Simulation summary

formula; space group; system; theory; remark; result
BaPb3O4; I4mm; -; r2SCAN meta-GGA; "doubtful: it relaxed to a cell whose proportions differ from the given one's by over 8%; without LO-TO splitting"; highest zone-center phonon frequency 466 cm-1
BaWAs3; C2/m; under 4.5 GPa; r²SCAN+SOC; -; density of states within about 0.2 eV of the Fermi level 0.316 states/eV per atom
W3S2Se4; P3m1; at the lattice parameters of Pt3S2Se4; r²SCAN+rVV10; -; "mean distance to the nearest neighbour 2.529 Å; mean distance from the W site to its 6 nearest neighbours 2.544 Å"
TaVMo2; C2/m; -; RPA@r²SCAN; -; formation energy -0.07 eV/atom
Cd2HgSSe2; P3m1; -; HSE06 hybrid DFT; -; "theoretical smallest direct gap 0.865 eV; hole mass (harmonic mean over directions) 0.201 m_e"
Gd3ScO; Pm-3m; under 6 GPa; AM05+U; not the ground state; theoretical band gap 0.00 eV
K2HgSiSe4; I-42m; uniaxial strain ∥ [001]: -1.2%; r2SCAN meta-GGA; -; theoretical band gap 2.24 eV
Al4N3P; I-42m; -; MACE-MPA-0 (machine-learned potential); -; lowest optical phonon at the zone centre (negative if imaginary) 213.3 cm⁻¹
Ba2CdB2O6; C2/m; +2% uniaxial strain along [010]; r2SCAN meta-GGA; -; "energy relative to the unstrained cell 2.694 meV/atom; uniaxial stress, positive in tension 3.152 GPa"
ZrAu; P4/nmm; -; MACE-MPA-0 (machine-learned potential); -; volume 19.9 Å³/atom
Sc5Al3N8; Pmmm; -; HSE06 hybrid DFT; -; theoretical band gap 1.51 eV
Fe3GaAl2; P4/mmm; -3.6% biaxial strain in the (001) plane, other dimensions held; DFT (PBEsol); without LO-TO splitting; highest zone-center phonon frequency 393 cm-1
MgCuZn2; I4/mmm; -; PET-MAD-S 1.6 (machine-learned potential); without LO-TO splitting; highest zone-center phonon frequency 302 cm-1
SrCoO6Br; P312; -; MS2; doubtful; hole mass (harmonic mean over directions) 6.553 m_e
Pt3SiGe; Cmcm; -; HSE06 hybrid DFT; -; theoretical band gap 0.00 eV
Ca2CO4; Pnma; -; r2SCAN meta-GGA; -; static dielectric constant 9.0
MgGeN2; R-3m; +3% isotropic strain within the (10-10) plane; DFT (PBEsol); -; volume 9.9 Å³/atom
Hf6AuSn; Pm-3; -; PET-OMat-S (machine-learned potential); -; bulk modulus 120 GPa
AgZnPO4; I-4; +1.6% biaxial strain in (001), no Poisson relaxation; DFT (PBEsol); -; static dielectric constant 7.5
GaAlPSb; Pmm2; -; r2SCAN meta-GGA; -; mean electron effective mass 0.16 m_e
FeRuRhGe; F-43m; -; MACE-MPA-0 (machine-learned potential); -; formation energy -0.24 eV/atom
Hf2AlN; R-3m; -; r2SCAN meta-GGA; -; "resistivity times mean free path, ρλ (in the basal plane) 16.37 10⁻¹⁶ Ω m²; resistivity times mean free path, ρλ (along c) 15.62 10⁻¹⁶ Ω m²"
BaNiSn2Ge; I4mm; -; r2SCAN meta-GGA; -; volume 23.7 Å³/atom
Sr2Al3Sn; R-3m; -; DFT (PBEsol); -; "density of states within about 0.2 eV of the Fermi level 0.445 states/eV per atom; shear modulus (Hill average) 35.40 GPa; Young's modulus (Hill average) 85.99 GPa; elastic constant C11 102.1 GPa; elastic constant C12 25.63 GPa; elastic constant C13 30.68 GPa"
Mg2ZnN2; C2/m; -; r2SCAN meta-GGA; doubtful; hole mass (harmonic mean over directions) 1.592 m_e
YInS2; R-3m; at the lattice parameters of ScInS2; MACE-MPA-0 (machine-learned potential); without LO-TO splitting; highest zone-center phonon frequency 288 cm-1
Ba2YO4; I4/mmm; at the lattice parameters of Ba2InO4; DFT (PBEsol); -; density of states within about 0.2 eV of the Fermi level 0.986 states/eV per atom
Hf2CoPtGe2; P3m1; -; DFT (PBEsol); -; bulk modulus 168 GPa
SnSi3Ge2N8; Pm; -; r2SCAN meta-GGA; -; static dielectric constant 10.0
Ga2AlAsS3; Cm; -; DFT-LDA; -; mean electron effective mass 0.16 m_e
Sn3S2Se4; Cm; +1.5% biaxial strain in the (001) plane; HSE06+D3(BJ); -; theoretical smallest direct gap 1.520 eV
SrWO4; Cmc21; -; HSE06 hybrid DFT; -; theoretical smallest direct gap 3.900 eV